DFT results

compound, symmetry, method, surface energy [J/m2]
Mg3SeS2 (01-11), "P-3m1, #164", r2SCAN+rVV10, 0.76